First-principles data

The (112) surface of L10 PdZn [P4/mmm] was studied in DFT (r2SCAN), where its surface energy γ equals 1.6 J/m^2. Within DFT (r2SCAN), the (010) surface of Li2SrBr4 [Cmc21] is found to have a surface energy γ of 0.1 J/m^2. The (013) surface of BaMgHfSe4 [Pnma] was studied in DFT (r2SCAN), where its surface energy γ equals 0.5 J/m^2. The (001) surface of CaIrNi [Imma] (no spin) was studied in DFT (PBEsol), where its surface energy γ equals 1.6 J/m^2. The (100) surface of FeGa3N3O9Zn8 [P1] was studied in DFT (r2SCAN), where its surface energy γ equals 1.2 J/m^2. Within DFT (r2SCAN), the (10-10) surface of Zr4CuAl7 [P-3m1] is found to have a surface energy γ of 1.8 J/m^2. The (11-20) surface of 4H polytype of indium monoarsenide was studied in r2SCAN+rVV10, where its surface energy γ equals 0.7 J/m^2. In the lab, InAs (F-43m) shows a surface energy of 0.43 J/m² (single crystal, (110) face, indentation). Within DFT (r2SCAN), the (100) surface of NaLi6Pb8Cl24 [C2] is found to have a surface energy γ of 0.1 J/m^2. The (101) surface of In10Pb5Sc2Zr3 [F222] was studied in DFT (r2SCAN), where its surface energy γ equals 0.6 J/m^2. Within DFT (r2SCAN), the (103) surface of Ba2Cd3O5 [Immm] is found to have a surface energy γ of 0.7 J/m^2. The (1-30) surface of AsTe2Zn3 [P1] was studied in r2SCAN+rVV10, where its surface energy γ equals 0.5 J/m^2. Within DFT (r2SCAN), the (101) surface of As8BiGa32P23 [P-42m] is found to have a surface energy γ of 0.8 J/m^2. Within DFT (r2SCAN), the (101) surface of Ge3O8SiSr12 [P42/nmc] (remark: may be polar) is found to have a surface energy γ of 0.7 J/m^2. The (010) surface of F13H15O19Zn16 [P1] was studied in DFT (r2SCAN), where its surface energy γ equals 0.4 J/m^2. Within DFT (r2SCAN), the (20-21) surface of CaGa6Ni4 [P-6m2] (no spin) is found to have a surface energy γ of 1.2 J/m^2. The (201) surface of LiSrCaMg2AlN4 [C2/m] was studied in DFT (r2SCAN), where its surface energy γ equals 0.9 J/m^2. The (11-22) surface of Fe3NiZr2 [P63/mmc] was studied in DFT (r2SCAN), where its surface energy γ equals 2.3 J/m^2. Within DFT (r2SCAN), the (01-12) surface of PtGaSi [R-3m] is found to have a surface energy γ of 0.9 J/m^2. The (11-1) surface of NbO4Ru [P21/c] was studied in DFT (r2SCAN), where its surface energy γ equals 1.3 J/m^2. Within DFT (r2SCAN), the (001) surface of As2K2PdS5 [Cmcm] is found to have a surface energy γ of 0.2 J/m^2. The (0001) surface of MgS2Zr [P63/mmc] was studied in DFT (r2SCAN) (remark: may be polar), where its surface energy γ equals 1.4 J/m^2. Within r2SCAN+rVV10, the (100) surface of IMoNbTe3 [C2/m] is found to have a surface energy γ of 0.2 J/m^2. Within DFT (r2SCAN), the (110) surface of La2O7Pt2 [Fd-3m] (remark: may be polar) is found to have a surface energy γ of 1.4 J/m^2. Within r2SCAN+rVV10, the (001) surface of radium nitrate [P21/m] is found to have a surface energy γ of 0.2 J/m^2.